{"formula": "BaMgSiS4", "sg": "P2_1/m, #11", "xc": "HSE", "lattice constant a [Å]": 6.093, "unit-cell parameter b [Å]": 6.826, "c-axis lattice parameter [Å]": 8.350}
{"formula": "MnCu6Ga", "sg": "Amm2, #38", "case": "substitutional Au impurity at the Cu site (site 2 of 4), 1-in-24 replacement", "xc": "r²SCAN", "lattice constant a [Å]": 4.265, "unit-cell parameter b [Å]": 5.189, "c-axis lattice parameter [Å]": 9.006, "mean distance between the dopant and its 12 nearest neighbours [Å]": 2.658, "relative change in volume per atom [%]": 1.825}
{"formula": "Rb2CdSbH", "sg": "P2_1/m, #11", "case": "substitutional In impurity at the Cd site, 1-in-6 replacement", "xc": "HSE", "lattice constant a [Å]": 7.534, "unit-cell parameter b [Å]": 4.755, "c-axis lattice parameter [Å]": 10.69, "mean distance between the dopant and the closest atom [Å]": 1.880, "relative change in volume per atom [%]": 1.719}
{"formula": "LiCu3", "sg": "Pm-3m", "xc": "r²SCAN", "lattice constant a [Å]": 3.593, "volumetric mass density [g/cm3]": 7.072, "mean nearest-neighbour distance [Å]": 2.541, "mean separation ⟨d⟩ between lithium and its 12 closest neighbors [Å]": 2.541}
{"formula": "Cu2Sn", "sg": "P4/nmm", "case": "Bi substituting for Sn, 1 in 8", "xc": "r²SCAN", "lattice constant a [Å]": 3.933, "c-axis lattice parameter [Å]": 6.186, "mean distance between the dopant and its 9 nearest neighbours [Å]": 2.810, "relative change in volume per atom [%]": 1.616}
{"formula": "Ni3CuO", "sg": "Pm-3m", "xc": "GGA-PBEsol", "lattice constant a [Å]": 3.718}
{"formula": "chalcopyrite CdGeAs2", "sg": "I-42d, #122", "case": "substitutional Bi impurity at the Ge site, 1-in-10 replacement", "xc": "r²SCAN", "lattice constant a [Å]": 6.007, "c-axis lattice parameter [Å]": 11.47, "mean distance between the dopant and its 4 nearest neighbours [Å]": 2.762, "relative change in volume per atom [%]": 2.433}
{"formula": "Rb2CoI4", "sg": "P2_1/m, #11", "xc": "r²SCAN", "lattice constant a [Å]": 7.708, "unit-cell parameter b [Å]": 8.166, "c-axis lattice parameter [Å]": 10.42}
{"formula": "Ni", "sg": "Fm-3m", "case": "Ga substituting for Ni, 1 in 27", "xc": "r²SCAN", "lattice constant a [Å]": 3.485, "mean distance between the dopant and its 12 nearest neighbours [Å]": 2.475, "relative change in volume per atom [%]": 0.772}
{"formula": "hexagonal close-packed Ti", "xc": "r²SCAN", "lattice constant a [Å]": 2.932, "c-axis lattice parameter [Å]": 4.649, "measured": "a = 2.95, c = 4.68 Å (hcp, 298 K)"}
{"formula": "In5Al3As8", "sg": "Pm", "xc": "r²SCAN", "lattice constant a [Å]": 7.278, "unit-cell parameter b [Å]": 4.200, "c-axis lattice parameter [Å]": 13.93}
{"formula": "Pt6AuCu5", "sg": "Immm, #71", "xc": "r²SCAN", "lattice constant a [Å]": 3.906, "unit-cell parameter b [Å]": 7.359, "c-axis lattice parameter [Å]": 11.68}
{"formula": "ordered W0.75Mo0.25", "sg": "Fm-3m, #225", "xc": "r²SCAN", "lattice constant a [Å]": 6.330}
{"formula": "Mg2SiO4", "sg": "I-42d, #122", "xc": "HSE", "lattice constant a [Å]": 6.955, "c-axis lattice parameter [Å]": 6.503}
{"formula": "stannite-type Ag2ZnSnS4", "case": "substitutional Pb impurity at the Sn site, 1-in-4 replacement", "xc": "HSE", "lattice constant a [Å]": 5.536, "c-axis lattice parameter [Å]": 12.22, "mean distance between the dopant and its 4 nearest neighbours [Å]": 2.509, "relative change in volume per atom [%]": 0.711}
{"formula": "Al2BPAs2", "sg": "P3m1", "case": "Cd substituting for Al (next to 3 As and 1 P), 1 in 8", "xc": "r²SCAN", "lattice constant a [Å]": 3.740, "c-axis lattice parameter [Å]": 9.578, "mean distance between the dopant and its 4 nearest neighbours [Å]": 2.521, "relative change in volume per atom [%]": 0.999}